Calculated properties

With DFT (r2SCAN), we obtain for CeCoGe3 [No. 107] a shortest Co–Ge bond length of 2.28 Å and a shortest Ce–Ge bond length of 3.11 Å.
Calculations on C20H15NO [No. 2] with r²SCAN+rVV10 yield a shortest C–H bond length of 1.08 Å, a shortest C–O bond length of 1.24 Å, a shortest C–C distance of 1.36 Å and a shortest C–N bond length of 1.38 Å.
With DFT (r2SCAN), we obtain for CaLaPt8Ga2 [No. 191] an average net Bader charge per Ca atom of 1.49 e, an average net Bader charge per La atom of 1.80 e, an average net Bader charge per Pt atom of -0.58 e and an average net Bader charge per Ga atom of 0.69 e.
Calculations on Rb3Ce3TiTe8 [No. 166] with r²SCAN+rVV10 yield a rubidium electric field gradient (Vzz) of -3.63 ×10²¹ V/m², a Rb-site field-gradient asymmetry parameter of 0.05, an absolute value of the nuclear quadrupole coupling constant of rubidium of 11.7 MHz, a highest-frequency Rb NQR line of 5.86 MHz, a titanium electric field gradient (Vzz) of -0.42 ×10²¹ V/m² and a Ti-site field-gradient asymmetry parameter of 0.01.
With DFT (r2SCAN), we obtain for Y4IrAg3 [No. 166] a σ_abs/V for a small spherical nanoparticle in water at λ = 400–700 nm of 26 μm²/μm³ and a σ_abs/V for a small spherical nanoparticle in water at λ = 700–1350 nm of 7.9 μm²/μm³.
With DFT (r2SCAN), we obtain for Sc2Hf2N3 [No. 12] a maximum ρλ over the transport axes of 32.0 ×10⁻¹⁶ Ω m².
With DFT (r2SCAN), we obtain for potassium calcium fluoride fluoroperovskite [No. 221] a potassium electric field gradient (Vzz) of 0.00 ×10²¹ V/m², a calcium electric field gradient (Vzz) of 0.00 ×10²¹ V/m², a fluorine electric field gradient (Vzz) of -0.30 ×10²¹ V/m² and a F-site field-gradient asymmetry parameter of 0.00.
Calculations on Yb4Os7Ge6 [No. 229] with DFT (r2SCAN) yield a modulus of elasticity in shear of 95.8 GPa, an elastic modulus of 244 GPa, a Poisson ratio of 0.27, a density of 14.4 g/cm³, a B of 178 GPa and a universal anisotropy index (5G_V/GR + KV/KR − 6) of 0.00.
With r²SCAN+U, we obtain for Na2CaCuF6 [P21/c] a V/N of 12.9 Å³ per atom.
With DFT (r2SCAN), we obtain for NbW3 [No. 225] an imaginary part of the dielectric constant due to interband transitions at 0.5 eV of 37, an imaginary part of the dielectric constant due to interband transitions at 0.75 eV of 34, an imaginary part of the dielectric constant due to interband transitions at 1 eV of 31, an imaginary part of the dielectric constant due to interband transitions at 1.25 eV of 32, an imaginary part of the dielectric constant due to interband transitions at 1.5 eV of 30 and an imaginary part of the dielectric constant due to interband transitions at 2 eV of 21.
With DFT (r2SCAN), we obtain for Y5Ir2Zn [I4/mcm] an unscreened intraband plasma energy of 2.56 eV, a minimum unscreened ħω_p over polarizations of 2.39 eV, a lowest plasmon excitation energy of 12.71 eV, a Q_LSP (−ε′/ε″) at 633 nm of 0.29, a solar absorptance of an opaque sample of 39 % and a luminous transmittance T_lum for a 10 nm thin film of 27 %.
Calculations on LaCuZnSi2 [No. 119] with DFT (r2SCAN) yield a Drude plasma frequency of 3.66 eV, a r.m.s. Fermi speed of 6.30 ×10⁵ m/s, an electrical resistivity times electron MFP of 24.7 ×10⁻¹⁶ Ω m², an ωp,min of 3.12 eV, a Drude plasma energy (maximum over directions) of 3.90 eV and a best-axis ρλ of 23.0 ×10⁻¹⁶ Ω m².